Calculated properties

r2SCAN+rVV10 run on otherwise H-passivated Ge(001)-2×1 surface, reaction F* + H* → HF(g) (recombinative desorption) at the two atoms of one dimer (Ge-F and Ge-H), surface cell area 2.56 nm² finished: transition-state interatomic distance of the F–H bond made in the reaction = 1.21 angstrom, R(Ge-H) in the transition-state geometry, bond broken = 1.84 angstrom, R(Ge-F) in the transition-state geometry, bond broken = 2.03 angstrom, νi(TS), lower bound = 1044 1/cm
optB88-vdW//rev-vdW-DF2 run on the reaction H2O* → OH* + H* on Ir(111) precovered with 1.9 hfac per nm², 1.61 nm² cell, hfac: hexafluoroacetylacetonate (remark: the same calculation in rev-vdW-DF2 missed its lab check on clean surfaces' barriers; the layer rearranges into a higher form than its reference, and a lower one may exist; the clean surface's cell may differ in width) finished: coverage-induced shift of the transition-state energy from its clean-surface value, both relative to the gas phase = -0.05 eV
PBEsol run on wurtzite ZnO co-doped with Li (4.17% of cation sites) and Y (4.17% of cation sites), zero pressure, single Zn₄₄Li₂Y₂O₄₈ SQS realization, uniform (no nucleation or domain walls) switching through the layered hexagonal structure (remark: not checked against measurements) finished: energy barrier for polarization reversal = 98.3 meV per formula unit, energy of the polarization-reversed state with respect to the starting state, for a fixed dopant arrangement = -0.1 meV per formula unit, spontaneous polarisation along c, taken as half the switched charge = 82.1 μC cm⁻²
r2SCAN on HSE06 geometries run on low quartz (silicon dioxide), (Kᵢ–Al_Si) defect complex, charge +1, spin 1/2, about C1 symmetry, nucleus: O with 2 Si at 1.61 to 1.62 Å, 2.56 Å from the atom with the most spin (remark: HSE06, which gave the structure, may spread the hole too far; in a test radical the isotropic part was over 25% off the all-electron value) finished: isotropic ¹⁷O hyperfine constant A_iso = -15.1 MHz, uniaxial hyperfine constant b of the oxygen-17 nucleus (A∥ = a + 2b) = -12.4 MHz
PBEsol ΔSCF on r2SCAN+rVV10 geometries run on bare AlN(10-10), C atom (in C2H6N; bonded to 3 H and N; C-N 1.45 Å) of reacted HfCp(NMe2)3 (split into C9H17HfN2 (on Al and N) and C2H6N (on Al)), coverage 0.59 per nm² (remark: not checked against measurements; other products may be lower) finished: C 1s core-level shift relative to C bonded to 3 H and one N in gas-phase CpHf(NMe2)3 = -0.80 eV
r2SCAN+rVV10 run on unsupported 6-cation-layer ZrO₂ (001) slab cleaved from the monoclinic P21/c phase, La,F co-doped 2×1 cell, 1 La on Zr and 1 F on O per 54 Å² cell, bare, dopants in the outermost cation layer (remark: not checked against measurements; the k-mesh can miss a band edge) finished: ionisation potential of the dopant-side surface = 6.64 eV, ionization energy at the surface far from the dopants = 8.10 eV, depth of the conduction band minimum below the vacuum level of the face near the dopants = 2.35 eV, electron affinity of the far surface = 3.81 eV, calculated band gap (counting any surface states) = 4.29 eV
PBEsol run on Σ = 3 [1-10] symmetric tilt boundary on (111) in face-centered cubic Au, loaded normal to the GB at 0 K, lateral dimensions fixed, 12-site bicrystal, minimum width 2.9 Å, GB spacing 14 Å, 450 eV cutoff, strain relative to the clean bicrystal length, tension positive finished: tensile stress at 0% strain = 0.2 GPa, tensile stress at 3% strain = 6.0 GPa, tensile stress at 6% strain = 10.0 GPa, tensile stress at 9% strain = 12.9 GPa, tensile stress at 12% strain = 15.0 GPa, tensile stress at 12.75% strain = 12.5 GPa
optB86b-vdW run on MoS₂ multilayer (5 layers, AbA/BcB/AbA/BcB/CbC stacking, bottom to top), site order: bottom to top, uppercase = anion (remark: not checked against measurements; this method probably binds layers somewhat too strongly) finished: interlayer binding energy per interface = 25.26 meV/Å^2
PBEsol run on CoSi2 [Fm-3m], randomly placed Ni atoms on Co sites, 25.1 per 100 lattice sites, or 75% of the Co sites finished: DOS at EF = 0.24 states/(eV atom)
HSE06 run on HfO2 [Pca21], Y on Hf's site next to Zr on Hf's site, charge +1, spin 1, about C1 symmetry, nucleus: O with 2 Hf at 2.02 to 2.12 Å and 1 Y at 2.42 Å, 2.34 Å from the atom with the most spin (remark: the electron may be partly the host's own) finished: integrated p spin density inside the atomic PAW sphere = 0.316 electrons
transition-state theory on RPBE with r2SCAN+rVV10's prefactor run on stepped Pt(100) surface with a single In adatom at a close-packed step (remark: the same calculation in r2SCAN+rVV10 missed its lab check on barriers) finished: ledge-diffusion hop rate per path along the step bottom at 25 °C = 9.9e+06 s⁻¹, ledge-diffusion hop rate per path along the step bottom at 100 °C = 1.3e+08 s⁻¹, ledge-diffusion hop rate per path along the step bottom at 250 °C = 2.3e+09 s⁻¹, ledge-diffusion hop rate per path along the step bottom at 400 °C = 1.1e+10 s⁻¹
PBEsol on r2SCAN+rVV10 geometries run on perovskite SrTiO₃ with 2 Na substituting for Sr and 1 O vacancy per 8 formula units, zero-stress geometry in P1, lowest-energy atomic arrangement found, axes chosen so that apc ≤ bpc ≤ cpc (remark: not checked against measurements; its symmetry isn't settled) finished: mean Z*aa(Ti) = 7.08 e, average Z*bb(Ti) = 6.98 e, avg. Ti Born effective charge (BEC, cc component) = 6.29 e, mean Z*aa(O) = -3.21 e, average Z*bb(O) = -3.16 e, avg. O Born effective charge (BEC, cc component) = -2.97 e